DFT results

monoclinic NbTaY2N4O2 (C2, no. 5) by HSE06 (remark: doubtful: it includes the strain energy of another functional's geometry) → mixing enthalpy with respect to Ima2 YTaN2O and Ima2 YNbN2O -0.222 meV/atom